Formula  Space group  Method  Computed lowest direct bandgap [eV]
K$_2$Bi$_2$Ta$_2$WO$_{12}$  Pc, No. 7  HSE06  2.54